formula & space group & theory & remark & mixing energy relative to Ba$_3$SnO and Sr$_3$SnO in the Pm$\bar{3}$m structure [meV per atom] \\
\hline
Ba$_2$OSnSr & P4/mmm, no. 123 & DFT-PBEsol & doubtful: the cell and its end members may not have kept one structure & 19.44 \\